Calculated properties

We ran DFT-LDA on LiNaTeF6 [P312, no. 149] (remark: doubtful: the cell and its end members may not have kept one structure) and found that its ΔE_mix vs. P312 Li2TeF6 and P312 Na2TeF6 is 24.87 meV atom⁻¹.